Computed values

Q: What does SCAN give for WRu [Pm-3m] (in the unit cell of TiRu)?
A: The calculated electronic band gap is 0.00 eV.
Experimentally, unstrained WRu (phase not stated) has a band gap of 0 eV (a metal, no gap).